DFT results

formula & system & method & remark & result \\
\hline
the reaction Ru(CH2CHCHCH2)(PhEt)* → Ru(cyclo[C(CHCH3)CHCHCHCHCH])(CH2CHCHCH2)* + H* on Ru(0001) precovered with 3.8 NH per nm² & 1.59 nm² cell, PhEt: ethylbenzene & harmonic transition-state theory on r2SCAN+rVV10//rev-vdW-DF2 & the same calculation in rev-vdW-DF2 missed its lab check on clean surfaces' barriers; a bond is so stretched that an adsorbate may be little more than its pieces; may be too fast, as any rise to the separated fragments isn't counted & log10 of the rate constant of the forward reaction in s⁻¹ at 200 °C 9.7; log10 of the rate constant of the forward reaction in s⁻¹ at 300 °C 10.1; log10 of the rate constant of the forward reaction in s⁻¹ at 400 °C 10.4 \\
Ir(hfac)(CO)₂* → Ir(hfac)(CO)* + CO* on Ir(111) with 15.5 Zn atoms nm⁻² preadsorbed & 1.61 nm² cell, hfac: hexafluoroacetylacetonate & harmonic transition-state theory on RPBE//rev-vdW-DF2 & may be too fast, as any rise to the separated fragments isn't counted; the reactant is unbound in this method, so this means little & log10 of the rate constant of the forward reaction in s⁻¹ at 200 °C -2.3; log10 of the rate constant of the forward reaction in s⁻¹ at 300 °C 0.3; log10 of the rate constant of the forward reaction in s⁻¹ at 400 °C 2.2 \\
Mo(CH₂CHCHCH₂)₃* dissociation to Mo(CH₂CHCHCH₂)₂(CH₂CHCCH₂)* + H* on CO/Mo(110) with 9.1 CO species/nm² & surface cell area 1.75 nm² & harmonic transition-state theory on r2SCAN+rVV10//rev-vdW-DF2 & the same calculation in rev-vdW-DF2 missed its lab check on clean surfaces' barriers; the program warned about an electronic state; includes a transfer of charge that depends on the cell, and is probably overstated; may be too fast, as any rise to the separated fragments isn't counted & log10 of the rate constant of the forward reaction in s⁻¹ at 200 °C 4.7; log10 of the rate constant of the forward reaction in s⁻¹ at 300 °C 5.8; log10 of the rate constant of the forward reaction in s⁻¹ at 400 °C 6.6 \\
the reaction CH3CH(CH3)OH* → CH3C(CH3)OH* + H* on Rh(111) precovered with 1.9 (EtCp) per nm² & 1.57 nm² cell & harmonic transition-state theory on rev-vdW-DF2 & this method missed its lab check on clean surfaces' barriers; may be too fast, as any rise to the separated fragments isn't counted & log10 of the rate constant of the forward reaction in s⁻¹ at 200 °C 6.0; log10 of the rate constant of the forward reaction in s⁻¹ at 300 °C 7.2; log10 of the rate constant of the forward reaction in s⁻¹ at 400 °C 8.1 \\
the reaction SiH3N(CH3)2* → SiH2N(CH3)2* + H* on Si-terminated tetragonal MoSi2(112) precovered with 5.6 I per nm² & 1.24 nm² cell & harmonic transition-state theory on r2SCAN+rVV10//rev-vdW-DF2 & the same calculation in rev-vdW-DF2 missed its lab check on clean surfaces' barriers; the surface itself rearranges; the layer rearranges into a higher form than its reference, and a lower one may exist; the search may have missed a lower arrangement of the layer; may be too fast, as any rise to the separated fragments isn't counted & log10 of the rate constant of the forward reaction in s⁻¹ at 200 °C 6.1; log10 of the rate constant of the forward reaction in s⁻¹ at 300 °C 7.2; log10 of the rate constant of the forward reaction in s⁻¹ at 400 °C 8.0 \\
RuCl(CO)₂* → RuCl(CO)* + CO* on Al/Ru-terminated RuAl(110) & - & harmonic transition-state theory on r2SCAN+rVV10//rev-vdW-DF2 & the same calculation in rev-vdW-DF2 missed its lab check on barriers; the slab's lower magnetic state isn't used & log10 of the rate constant of the forward reaction in s⁻¹ at 200 °C 11.3; log10 of the rate constant of the forward reaction in s⁻¹ at 300 °C 11.5; log10 of the rate constant of the forward reaction in s⁻¹ at 400 °C 11.7; log10 of the reverse rate constant in s⁻¹ at 300 °C, per site at unit coverages 10.8 \\
SiH₃N(CH₃)₂* → SiH₂N(CH₃)₂* + H* step on Si-terminated Mo₃Si(110) at a N(CH₃)₂ precoverage of 3.7 nm⁻² & surface cell area 1.35 nm² & harmonic transition-state theory on optB88-vdW//rev-vdW-DF2 & the same calculation in rev-vdW-DF2 missed its lab check on clean surfaces' barriers; the layer rearranges into a higher form than its reference, and a lower one may exist; the search may have missed a lower arrangement of the layer; may be too fast, as any rise to the separated fragments isn't counted & log10 of the rate constant of the forward reaction in s⁻¹ at 200 °C 11.9; log10 of the rate constant of the forward reaction in s⁻¹ at 300 °C 12.1; log10 of the rate constant of the forward reaction in s⁻¹ at 400 °C 12.4 \\
cleavage of AlCl₃* into AlCl₂* and Cl* on the (110) face of Al/Ni-terminated NiAl predosed with 2.4 acac per square nanometre & 1.64 nm² cell, acac: acetylacetonate & harmonic transition-state theory on optB88-vdW//rev-vdW-DF2 & the same calculation in rev-vdW-DF2 missed its lab check on clean surfaces' barriers; the saddle has no imaginary mode on a rigid slab; may be too fast, as any rise to the separated fragments isn't counted & log10 of the rate constant of the forward reaction in s⁻¹ at 200 °C 9.4; log10 of the rate constant of the forward reaction in s⁻¹ at 300 °C 9.9; log10 of the rate constant of the forward reaction in s⁻¹ at 400 °C 10.2; common logarithm of the reaction probability per surface collision from the gas phase at 300 °C, layer blocking not included 0.0 \\